First-principles data

r²SCAN+D3(BJ) run on ZrOTe (P4/nmm), antimony-for-tellurium substitution, 1 of 8 replaced finished: substitution energy = 1.5 eV
hybrid DFT (HSE06) run on SrSi2 (R-3m), europium-for-strontium substitution, 1 of 8 replaced finished: substitution energy = -0.2 eV